4H-SiC (space group P63mc), As on Si's site next to a vacancy of C, 4H polytype, charge 0, spin 1/2, on the hexagonal site of Si and the quasi-cubic site of C, about Cs symmetry, nucleus: C with 4 Si at 1.87 to 1.91 Å, 4.8 Å from the atom with the most spin, mean of 2 alike
functional: r2SCAN on HSE06 geometries
net spin on the atom (in its Voronoi cell): 0.040 electrons

monoclinic HfO2, Se_O defect, in its lowest form at each charge
functional: DFT-HSE06
remark: not checked against measurements
transition level above the valence band top at a hydrostatic volume change of -1.5% (+2/0): 2.249 eV
transition level above the valence band top at a hydrostatic volume change of +1.5% (+2/0): 2.308 eV
transition level above the valence band top at -2% biaxial strain in the (001) plane (+2/0): 2.432 eV
transition level above the valence band top at +2% biaxial strain in the (001) plane (+2/0): 2.200 eV
transition level above the valence band top at -1% strain under uniaxial stress along [100] (+2/0): 2.273 eV
transition level above the valence band top at +1% strain under uniaxial stress along [100] (+2/0): 2.279 eV

polar orthorhombic (Pca21) HfO2 with Mg on 3.12% of the cation sites and compensating vacancies on 1.56% of the O sites, (111) film at -2% biaxial strain, one quasi-random Hf31MgO63 cell
functional: r2SCAN+rVV10
mean Born effective charge of Mg: 2.25 e
mean Born effective charge of Hf: 5.17 e
mean Born effective charge of O: -2.58 e

polar orthorhombic (Pca21) HfO2 with Y on 6.25% of the cation sites and Nb on 6.25% of the cation sites, stress-free, one quasi-random Hf28Y2Nb2O64 cell, uniform polarization reversal through the tetragonal structure
functional: r2SCAN+rVV10
remark: not checked against measurements
switching barrier: 66.7 meV per formula unit
energy of the reversed state relative to the start, with the dopants left in place: -3.1 meV per formula unit
spontaneous polarization (half the charge switched along c): 53.8 μC/cm²

hydrogen-passivated silicon (110) surface, reaction GeH4(g) + H* → GeH3* + H2(g) (exchange with a surface group; the molecule's Ge atom gives one of its own H atoms to the leaving group, and takes the surface's) at a surface Si atom, 1.25 nm² cell
functional: transition-state theory on r2SCAN+rVV10
remark: not checked against measurements
log10 of the rate of crossing the barrier in s⁻¹ (from the gas at 1 Torr, per free site, 400 °C): -9.2
log10 of the rate of crossing the barrier in s⁻¹ (from the gas at 1 Torr, per free site, 600 °C): -5.8
log10 of the rate of crossing the barrier in s⁻¹ (from the gas at 1 Torr, per free site, 800 °C): -3.6
log10 of the rate of crossing the barrier in s⁻¹ (from the gas at 1 Torr, per free site, 1000 °C): -2.1

amorphous In-Ga-Zn-O (In:Ga:Zn = 5:1:3), In atom (neighbours O at 2.09, 2.12, 2.14, 2.17 and 2.29 Å; nearest metal In at 3.03 Å; 2.27 Å from the defect) at an O vacancy (charge +1; the missing O was bonded to 4 In; nearest metals In at 2.0 Å, In at 2.0 Å, In at 2.3 Å, In at 3.6 Å and In at 3.7 Å)
functional: DFT-r2SCAN
remark: a learned potential made the glass; it may ionize in a larger cell; this form is never the stable one in HSE06
net s spin on the atom (in its PAW sphere): 0.012 electrons
net p spin on the atom (in its PAW sphere): 0.017 electrons
net d spin on the atom (in its PAW sphere): 0.007 electrons

OH-terminated amorphous TiO2 (4.1 OH nm⁻²), reaction MoCl5 → MoCl4* + Cl* (with one of the surface's O pulled off it and onto the Mo), 1.46 nm² cell, gas at 10 Pa
functional: transition-state theory on r2SCAN+rVV10
remark: this method missed its lab check on sticking probabilities; a higher saddle may lie on the way; includes a surface proton's move; one patch of a glass that a learned potential made; other bonds change too; the product can fall back, so it assumes a further step that takes 1 s
log10 of the net rate per site in s⁻¹, ignoring competing reactions (150 °C): 4.2
log10 of the net rate per site in s⁻¹, ignoring competing reactions (250 °C): 4.1
log10 of the net rate per site in s⁻¹, ignoring competing reactions (350 °C): 1.9
log10 of the net rate per site in s⁻¹, ignoring competing reactions (450 °C): -0.3

N_i in an m-ZrO2(010) stack between TiN(001) electrodes with 5.5 O/nm² in excess, 0.7 Å from the electrode's outer plane at interface 1, 9.2×10¹³ per cm²
functional: DFT-PBEsol
remark: one site in one model; includes a wider rearrangement of the stack; another form of the defect shifts it differently; only its sign was checked against measurements
shift of the electron barrier (positive if the effective work function rises): 0.10 eV